Computed values

DFT-HSE06 predicts that Y on Ge's site in rutile GeO2 (P42/mnm) (net spin 2 μB at charge +1 and 1 μB at charge 0) has a transition level ε(0/1+) measured from the VBM of 0.12 eV and a donor ionization energy (0/1+) of 3.65 eV.

DFT-HSE06 gives NO on Se's site in free-standing monolayer 1T-PtSe2 (remark: such values missed their lab check) a transition level ε(0/1+) measured from the VBM of 0.20 eV, a donor ionization energy (0/1+) of 1.78 eV and a vacuum-aligned ε(+1/0) of -5.93 eV.

DD-r2SCAN predicts that Al_Si–C_i in diamond cubic silicon (spin state with total moment 1 μB for defect charge 0 and 0 μB for defect charge -1, metastable form of the defect at charge 0) has an acceptor ionization energy (1-/0) of 0.65 eV and a transition level ε(1-/0) measured down from the CBM of 0.49 eV.

DFT-HSE06 predicts that Cd on Ga's site next to Mg on Ga's site in zinc-blende GaP (F-43m) (in its lowest form at each charge) (remark: the pair may not be bound; not checked against measurements) has a transition level ε(2-/1-) measured from the VBM of 0.49 eV, a pressure derivative of the (-1/-2) level position above the valence-band maximum of 2 meV/GPa and a d(EC − ET)/dp, -1/-2 level of -23 meV/GPa.

PBEsol on r2SCAN geometries predicts that an extra Ag atom in ordinary-density amorphous SiO2 built by bond switching (most stable site in each amorphous cell, cell-averaged) (remark: not checked against measurements; the glass is a bond-switching model) has a transition level ε(0/1+) measured from the VBM of 3.81 eV and an acceptor ionization energy (1-/0) of 3.93 eV.

DFT-r2SCAN predicts that As_Si–V_Si in 4H-silicon carbide (one Si(h) and one Si(k) site, total magnetic moment 1 μB in charge state -2 and 0 μB in charge state -3, metastable configuration for charge -2) (remark: this method missed its lab check) has a transition level ε(3-/2-) measured from the VBM of 2.37 eV and a transition level ε(3-/2-) measured down from the CBM of 0.23 eV.

HISS predicts that the point defect Pt_Mg in periclase (magnesium oxide) (μ_tot(q = -1) = 1 μB, μ_tot(q = -2) = 0 μB) (remark: this method missed its lab check) has a transition level ε(2-/1-) measured from the VBM of 6.33 eV and a transition level ε(2-/1-) measured down from the CBM of 1.48 eV.

DD-RSH-CAM predicts that the point defect Ti_C in silicon carbodiimide nitride (Aea2) (remark: less sure for a partly filled d or f shell; the carriers may be the host's own; a charge may not be stable; this method missed its lab check) has a transition level ε(4-/3-) measured from the VBM of 6.95 eV and a transition level ε(4-/3-) measured down from the CBM of 0.51 eV.

G0W0 from r2SCAN + r2SCAN relaxation energies predicts that the point defect W_Be in wurtzite beryllium oxide (P63mc) (remark: spin-orbit coupling matters here, and is left out; less sure for a partly filled d or f shell; an unsure finite-size correction; the host's gap may be too narrow; not converged with the cell's size; not checked against measurements) has a transition level ε(3+/4+) measured from the VBM of 1.81 eV, a transition level ε(3-/2-) measured from the VBM of 9.32 eV and a transition level ε(4-/3-) measured from the VBM of 9.75 eV.

DD-RSH-CAM gives the point defect Ir_In in In3AlAs4 (P-43m) (alloy with an ordered atomic arrangement) (remark: spin-orbit coupling matters here, and is left out; less sure for a partly filled d or f shell; a charge may not be stable) a transition level ε(1+/2+) measured from the VBM of 0.18 eV and a transition level ε(1+/2+) measured down from the CBM of 0.98 eV.

DD-RSH-CAM predicts that the point defect Ru_Ti in PZT 50/50 (R3m) (remark: less sure for a partly filled d or f shell; a charge may not be stable) has a transition level ε(2+/3+) measured from the VBM of 0.17 eV and a transition level ε(1+/2+) measured from the VBM of 0.26 eV.

DD-RSH-CAM gives the point defect Sn_S in galena (lead sulfide) (remark: spin-orbit coupling matters here, and is left out; a charge may not be stable; a lower state may be missing; this method missed its lab check) a transition level ε(2-/4+) measured from the VBM of 0.26 eV and a transition level ε(2-/4+) measured down from the CBM of 0.32 eV.